Calculated properties

Compound & Space group & Theory & Density of states within about 0.2 eV of the Fermi level [states/eV per atom] \\
\hline
A15 Mo3Sn & Pm-3n & HSE06 hybrid DFT & 0.421 \\
Mg6ScY & P4/mmm, tetragonal & DFT (PBEsol) & 0.936 \\